formula  symmetry  theory  formation energy per atom [eV atom⁻¹]
BeZnGe₂As₄  I4̄, tetragonal  DFT (r2SCAN)  -0.23